At the HSE06@PBE level, 3R-WS2 [R3m] shows a calculated energy gap of 1.47 eV. In the lab, it shows an optical gap of 2.07 eV (3R).
According to SCAN, Zn2GeSiN4 [Pc] has a calculated energy gap of 2.96 eV.